{"formula": "thermal ALD of HfN on Hf/N-terminated HfN(100) from Hf(N(CH3)2)3Cp, then (CH3)3CNH2", "case": "doses: 10 Pa for 2 s then 100 Pa for 10 s, with 5 s purges", "xc": "a mean-field microkinetic model on r2SCAN+rVV10//rev-vdW-DF2 (worse than guessing on published processes)", "remark": "this model missed its lab check; the model lacks some of a nitride's states, so a lack of growth may be false; growth from the precursor alone may be false; the model has no sink for the precursor's carbon, so any that stays limits growth; no growth of HfN, with solid C favoured; that may be false, as this functional puts deposition too far uphill", "net Hf growth per cycle (100 °C) [atoms/nm²]": 0.00, "net N growth per cycle (100 °C) [atoms/nm²]": 0.00, "net Hf growth per cycle (300 °C) [atoms/nm²]": 0.00, "net N growth per cycle (300 °C) [atoms/nm²]": 0.00, "net Hf growth per cycle (400 °C) [atoms/nm²]": 0.00, "net N growth per cycle (400 °C) [atoms/nm²]": 0.00}